First-principles data

[TM] infinite-layer SrCuO2 in P4/mmm, substitutional calcium impurity at the strontium site, site fraction 1/8 (remark: doubtful: it includes the strain energy of another functional's geometry): substitution energy = -0.12 eV
[PBEsol] LaNiO2 in P4/mmm, Ag substituting for Ni, 1 in 8 (remark: doubtful): substitution energy = 1.10 eV
[LDA] strontium iridium nitride (Sr3IrN3) in P6_3/m, substitutional carbon impurity at the nitrogen site, site fraction 1/12 (remark: doubtful: it includes the strain energy of another functional's geometry): substitution energy = 2.16 eV
[mBEEF] huntite-type TbAl3B4O12, substitutional chlorine impurity at the oxygen site (site 1 of 3), site fraction 1/24 (remark: doubtful: it includes the strain energy of another functional's geometry): substitution energy = 6.22 eV
[r2SCAN] Sc2Zr3Zn2 in R3m, Mg substituting for Zn (next to 4 Sc, 3 Zn and 4 Zr), 1 in 8: substitution energy = 0.76 eV
[LDA] Nb2Ga3Al3 in P-4m2, W substituting for Nb, 1 in 8 (remark: doubtful: it includes the strain energy of another functional's geometry): substitution energy = 1.35 eV
[WC] intermetallic CaPtAl4 in P2_1/m, substitutional zinc impurity at the aluminum site (4-fold site), site fraction 1/16 (remark: doubtful: it includes the strain energy of another functional's geometry): substitution energy = 0.53 eV
[PET-MAD-S 1.6 (machine-learned potential)] D022 NbPd3 in I4/mmm, substitutional titanium impurity at the palladium site (site 2 of 2), site fraction 1/27: substitution energy = 0.49 eV
[r2SCAN+SOC] YSi2 (yttrium disilicide) in P6/mmm, substitutional platinum impurity at the silicon site, site fraction 1/16: substitution energy = -3.61 eV
[MACE-MPA-0 (machine-learned potential)] titanium tin telluride (TiSnTe4) in I-4, substitutional aluminum impurity at the tin site, site fraction 1/5: substitution energy = -0.29 eV
[TM] Ag2Te2O7 in Imma, substitutional niobium impurity at the tellurium site (site 2 of 2), site fraction 1/8 (remark: doubtful: it includes the strain energy of another functional's geometry): substitution energy = -5.89 eV
[LDA] intermetallic PdIn in Pm-3m, substitutional antimony impurity at the indium site, site fraction 1/16 (remark: doubtful: it includes the strain energy of another functional's geometry): substitution energy = 0.66 eV
[PET-OMat-S (machine-learned potential)] Ba2PtZn3Ga4 in P-4m2, Ni substituting for Pt, 1 in 4: substitution energy = 1.21 eV
[HSE06] D022 TaAl3 in I4/mmm, Mg substituting for Al (site 1 of 2), 1 in 27: substitution energy = 0.93 eV
[MACE-MPA-0 (machine-learned potential)] Ti5RhPd4 in P4/mmm, Sc substituting for Ti (site 1 of 3), 1 in 20: substitution energy = -0.28 eV
[MACE-MPA-0 (machine-learned potential)] Ag in Fm-3m, Nb substituting for Ag, 1 in 27: substitution energy = 1.65 eV